Simulation summary

Task: estimate the HSE06 result for a (11$\bar{2}$0)-oriented SrLi$_{4}$As$_{2}$ surface (R$\bar{3}$m) (film 4.4 angstroms in thickness).
Answer: theoretical electronic band gap 1.2 eV

Task: estimate the HSE06 result for SrZn2P2 (I4/mmm).
Answer: electron band mass 0.27 mₑ

Task: estimate the HSE06 result for the neutral point defect H$_{\mathrm{i}}$ in Hf$_{4}$C$_{3}$Sb (P6$_{3}$/mmc) (48-atom cell, μ$_{i}$ = μ$_{i}$(pure element)) (remark: doubtful: it includes the strain energy of another functional's geometry).
Answer: E$_{f}$ 0.8 eV

Q: What does r²SCAN give for the neutral point defect C$_{\mathrm{i}}$ in Ga$_{3}$Pt$_{4}$HfCa$_{2}$ (P$\bar{4}$m2) (30-atom cell, μ$_{i}$ = μ$_{i}$(pure element))?
A: The E$_{f}$ is 1.1 eV.

Task: estimate the r²SCAN result for the neutral point defect Sb$_{\mathrm{As}}$ (site 3 of 5) in ordered Ga$_{0.25}$Al$_{0.75}$As$_{0.625}$Sb$_{0.375}$ (Cm) (48-atom simulation cell).
Answer: average outward breathing displacement of the defect's nearest neighbours 0.146 Å and maximum host-atom displacement 0.179 Å

Task: estimate the r²SCAN result for the neutral point defect Vac$_{\mathrm{P}}$ (site 3 of 6) in ordered NbAs$_{0.25}$P$_{0.75}$ (Pm) (32-atom simulation cell).
Answer: average outward breathing displacement of the defect's nearest neighbours 0.032 Å and maximum host-atom displacement 0.071 Å

Q: What does LDA give for a (110)-oriented PtMo$_{2}$Ti$_{3}$ surface (P4/mmm) (film 4.4 angstroms in thickness)?
A: The electronic density of states near the Fermi level (within about 0.2 eV) is 1.547 states/eV per atom.

Q: What does rMGGAC give for the point defect As$_{\mathrm{Se}}$ in 2H-NbSe$_{2}$ (P6$_{3}$/mmc) (1 out of 16) (remark: doubtful: the cells may differ in a second way, such as a distortion that only some of them made, so their differences needn't come from the stated change)?
A: The electronic density of states near the Fermi level (within about 0.4 eV) is 0.648 states/eV per atom.

Task: estimate the PBEsol+DMFT result for ScNbGe (I4/mmm).
Answer: maximum dynamically screened moment of a d shell in the paramagnetic state 0.106 Bohr magnetons, maximum short-time (τ = 0) d-shell moment 1.726 Bohr magnetons and quasiparticle mass renormalisation 1.046

Q: What does PET-OMAD-S (machine-learned potential) give for InAgAuCa (F$\bar{4}$3m)?
A: The Voigt–Reuss–Hill shear modulus is 21.05 GPa, the VRH-averaged elastic modulus E is 57.31 GPa, the second-order elastic constant C$_{11}$ is 84.20 GPa, the second-order elastic constant C$_{12}$ is 61.38 GPa, the second-order elastic constant C$_{44}$ is 31.68 GPa and the ν (Hill average) is 0.362.

Task: estimate the PBEsol+DMFT result for a (110) film of GaCoGe (~10 Å thick, indexed on the ordered crystal's axes, outermost Co replaced by Mn).
Answer: theoretical electronic band gap 0.0 eV

Task: estimate the SOGGA11 result for the point defect Hf$_{\mathrm{Y}}$ (6-fold site) in Y$_{2}$MgO$_{4}$ (Imma) (1 out of 8).
Answer: theoretical widest gap in the density of states around E$_{F}$ 3.902 eV and theoretical energy gap between occupied and unoccupied states 0.000 eV

Q: What does r²SCAN give for MnCu3Al6 (P3m1)?
A: The electronic density of states near the Fermi level (within about 0.2 eV) is 0.224 states/eV per atom, the spin polarization ratio near the Fermi energy is -18.28 % and the largest on-site spin moment is 2.511 Bohr magnetons.

Q: What does HSE06 give for a neutral Zr-on-V antisite (next to 8 Si, 2 Ti and 2 V) in ZrTi3V2Si6 (Pm) (24-atom cell, from the pure elements) (remark: doubtful: it includes the strain energy of another functional's geometry)?
A: The E$_{f}$ is 0.4 eV.

Task: estimate the r²SCAN result for a (11$\bar{2}$0)-oriented CrTiC surface (R3m) (film 7.4 angstroms in thickness).
Answer: average nearest-neighbour interatomic distance 1.956 Å, film thickness t from the outermost nuclear positions 6.115 Å and closest atom–atom distance 1.857 Å

Q: What does v2-sregTM give for a (11$\bar{2}$0)-oriented Ga$_{3}$NPSb surface (P3m1) (film 5.6 angstroms in thickness)?
A: The theoretical electronic band gap is 0.5 eV.

Task: estimate the r²SCAN result for a (010)-oriented CrCoAs$_{2}$ surface (Pmn2$_{1}$) (film 10.7 angstroms in thickness).
Answer: work function φ 4.8 eV

Q: What does HSE06 give for a (110)-oriented Cu$_{4}$Pd$_{4}$Mn surface (I4/mmm) (film 11.1 angstroms in thickness) (remark: doubtful: it includes the strain energy of another functional's geometry)?
A: The surface energy is 1.4 J/m².

Q: What does r²SCAN give for the point defect I$_{\mathrm{Te}}$ (next to 6 Li and 3 Na) in LiNaTe (P$\bar{6}$2m) (1 out of 9) (remark: doubtful)?
A: The total magnetization of the cell is 0.182 Bohr magnetons and the largest on-site spin moment is 0.007 Bohr magnetons.

Task: estimate the r²SCAN result for the point defect P$_{\mathrm{S}}$ in FeSeS (P2$_{1}$/c) (1 out of 8).
Answer: substitutional energy 0.4 eV

Task: estimate the r²SCAN result for the neutral point defect Vac$_{\mathrm{Sc}}$ in a sheet of InScS$_{3}$ (20-atom simulation cell) (remark: doubtful: the cell, or its vacuum, may be too small for this result).
Answer: largest on-site spin moment 0.375 Bohr magnetons

Q: What does PBEsol+DMFT give for the point defect Cr$_{\mathrm{As}}$ in famatinite-type Cu$_{3}$AsSe$_{4}$ (1 out of 4)?
A: The maximum dynamically screened moment of a d shell in the paramagnetic state is 3.085 Bohr magnetons and the maximum short-time (τ = 0) d-shell moment is 3.414 Bohr magnetons.

Task: estimate the PBEsol result for CsRbH2Br4 (I422).
Answer: E$_{f}$ -1.2 eV/atom

Task: estimate the r²SCAN result for CuCsAs (C2/m).
Answer: cell volume per atom 31 A^3/atom

Q: What does MACE-MPA-0 (machine-learned potential) give for Al$_{2}$Ag$_{2}$Co (R3m)?
A: The lowest optical phonon frequency at Γ (imaginary shown as negative) is 45.95 1/cm.

Q: What does HSE06 give for Rb substituting for K (8-fold site) in As3K2 (No. 69) (substitution level 1/12)?
A: The substitutional energy is 0.0 eV.

Task: estimate the HSE06 result for the (010) surface of Ba2Al (C2/m) (9.1 Å film) (remark: doubtful: a label or description may not fit the structure that was computed).
Answer: work function φ 2.3 eV

Task: estimate the PBEsol result for SrMg2V2O8 (R3m).
Answer: electron band mass 3.70 mₑ

Q: What does MACE-MPA-0 (machine-learned potential) give for a neutral Sc vacancy (site 2 of 3) in YSc5N6 (P4/mmm) (48-atom cell, from the pure elements)?
A: The E$_{f}$ is 8.0 eV.

Q: What does r²SCAN give for Na2Li2SrP2 (R-3m) (remark: doubtful)?
A: The hole eff. mass (directional harmonic avg.) is 0.484 mₑ.

Task: estimate the HISS result for the point defect Al$_{\mathrm{W}}$ in body-centered cubic W (1 out of 32).
Answer: electronic density of states near the Fermi level (within about 0.4 eV) 0.263 states/eV per atom

Task: estimate the r2SCAN+rVV10 result for Ni$_{6}$Fe (R$\bar{3}$).
Answer: electronic density of states near the Fermi level (within about 0.2 eV) 0.990 states/eV per atom, spin polarization ratio near the Fermi energy -70.29 % and largest on-site spin moment 3.131 Bohr magnetons